DFT-r2SCAN gives tetragonal Yb4As2O (space group I4/mmm, tetragonal) an ε_2 at 3 eV excluding the intraband (Drude) term of 4.9 and an ε_2 at 5 eV excluding the intraband (Drude) term of 8.3.

DFT-r2SCAN gives orthorhombic Y2Pd2Al (space group Immm, orthorhombic) a shortest Pd–Al distance of 2.61 angstrom and a shortest Y–Pd distance of 2.94 angstrom.

DFT-r2SCAN predicts that CeCuSe2 (space group P21/c) has a m_h* (18° from c*) of 2.4 m₀, a m_h* (18° from a) of 10 m₀ and an effective mass of holes in the b direction of 15 m₀.

DFT-r2SCAN gives V3Ag (space group Cmmm) a max. atomic-sphere spin moment m_s of 0.74 μB.

r²SCAN+U predicts that monoclinic Hg3VTe2F6 (space group C2/m, monoclinic) has a μ_V of 0.79 μB.

r²SCAN+rVV10 gives BaYTe2 (space group R3m) a volume-normalized absorption cross section of a small nanosphere in water (400–700 nm) of 6.0 μm²/μm³ and a volume-normalized absorption cross section of a small nanosphere in water (700–1350 nm) of 20 μm²/μm³.

DFT-r2SCAN gives tetragonal Mg2NbPd3 (space group P4/mmm, tetragonal) an average Bader volume of Mg of 5.5 Å^3, an average Bader volume of Nb of 14.7 Å^3 and an average Bader volume of Pd of 22.9 Å^3.

r²SCAN + spin-orbit coupling gives cubic MnNiCuAl (space group F-43m, cubic) a μ_orb of Mn (spins ∥ a) of 0.008 μB, a μ_orb of Ni (spins ∥ a) of 0.024 μB and a μ_orb of Cu (spins ∥ a) of 0.005 μB.

DFT-r2SCAN predicts that orthorhombic La2Y3Mg2 (space group Cmmm, orthorhombic) has an average Bader volume of La of 35.5 Å^3, an average Bader volume of Y of 28.8 Å^3 and an average Bader volume of Mg of 30.5 Å^3.

r²SCAN+rVV10 predicts that orthorhombic Ba3SnO (space group Imma, orthorhombic) has a stiffness coefficient c11 of 81.1 GPa, a stiffness coefficient c12 of 23.9 GPa, a stiffness coefficient c13 of 22.5 GPa, a stiffness coefficient c22 of 77.3 GPa, a stiffness coefficient c23 of 25.9 GPa and a stiffness coefficient c33 of 77.5 GPa.

DFT-r2SCAN predicts that cubic TiVMoMn (space group F-43m, cubic) has a calculated E_gap of 0.00 eV.

DFT-r2SCAN gives Sr5(PO4)3(OH) (space group P63) an E_f of -3.05 eV/atom.